Simulation summary

With LDA, we obtain for Nb2TiRuO8 (P2/m) a net spin moment of 0.03 μB/atom.
Calculations on Ni3Pt2Mn (P4/mmm) with GGA-PBEsol yield a net spin moment of 0.96 μB/atom.